First-principles data

DFT-PBEsol predicts that IrAl (P4/mmm) has a V/N of 13.4 Å^3/atom.
MS-PBEl gives triclinic Ba3 O4 S5 Sc2 Zr1 (P1, triclinic) (remark: doubtful: it includes the strain energy of another functional's geometry) a mixing energy relative to Ba3Sc2ZrO9 and Ba3Sc2ZrS9 in the P-3m1 structure of -131.8 meV atom⁻¹.
DFT-HSE06 predicts that monoclinic Au1 Ca1 Ga1 In1 (C2/m, monoclinic) has an E_f of -0.59 eV per atom.
DFT (LDA) gives trigonal Mg1 Te2 Zn1 (P-31m, trigonal) a V/N of 24.3 Å^3/atom.
DFT (LDA) gives hexagonal Al3 Au2 Ba1 (P6/mmm, hexagonal) an E_f of -0.58 eV per atom.
DFT-HSE06 predicts that tetragonal Lu1 Mg1 N1 O1 (P4/mmm, tetragonal) (+1% (110) biaxial strain) has a computed band gap E_g of 2.09 eV.
SevenNet-0 (machine-learned potential) predicts that trigonal C4 Cr1 Hf1 Si2 (P3m1, trigonal) has a lowest zone-center optical phonon frequency (negative if imaginary) of 73.27 cm^-1.
DFT-PBEsol predicts that orthorhombic vanadium(IV) selenide (Pnma, orthorhombic) (constrained to the HfSe2 lattice) has a mean nearest-neighbour (NN) spacing of 2.609 Å and a V-site bond length averaged over the 9 nearest neighbours of 2.899 Å.
PET-OMat-S (machine-learned potential) gives Pd2InCu3 (P4/mmm) an elastic constant C11 of 114.1 GPa, an elastic constant C12 of 130.7 GPa, an elastic constant C13 of 107.5 GPa, an elastic constant C33 of 188.4 GPa and an elastic constant C44 of 54.73 GPa.
optB88-vdW predicts that monoclinic C1 N1 Nb1 Zr1 (P21/m, monoclinic) has a computed band gap E_g of 0.00 eV.
SevenNet-l3i5 (machine-learned potential) predicts that Mo3W3Pt2 (R32) has a lowest zone-center optical phonon frequency (negative if imaginary) of 61.51 cm^-1.
DFT-HSE06 gives KCdP (P63/mmc) a computed direct band gap of 0.967 eV.
DFT-r2SCAN predicts that CsKPdCl4 (Pmmm) (-3% biaxial strain in the (001) plane) has an a of 4.172 Å, a b-axis length of 6.831 Å, a unit-cell parameter c of 7.869 Å, a theoretical density of 3.111 g/cm^3, a mean nearest-neighbour (NN) spacing of 2.612 Å and a minimum first-shell coordination distance d_min of Pd of 2.317 Å.
r2SCAN+rVV10 gives triclinic F2 Ni1 O2 (P-1, triclinic) (constrained to the PdO2F2 lattice) a lowest zone-center optical phonon frequency (negative if imaginary) of 114.5 cm^-1.
PET-MAD-S 1.6 (machine-learned potential) gives cubic Cu1 In1 Pt2 (Fm-3m, cubic) a V/N of 15.4 Å^3/atom.
DFT-HSE06 gives tetragonal Ag1 Cu5 Ta2 (P4/mmm, tetragonal) an E_f of 0.23 eV per atom.